First-principles data

Measurements on unstrained Mo (bcc, Im-3m) find an electron–phonon coupling constant of 0.41 (by McMillan's formula, from McMillan equation with mu* = 0.13). When body-centered cubic molybdenum (+1.5% shear strain between [110] and [001]) is calculated with PBEsol, the total EPC strength λ is 0.430 and the average distance an electron travels between collisions at room temperature is 12.68 nm. When Sr2ZnN2 [I4/mmm] (on the lattice of Ca2ZnN2) is calculated with PBEsol, the mean nearest-neighbor separation is 2.061 Å and the avg. NN distance at the Sr site (5 neighbors) is 2.504 Å.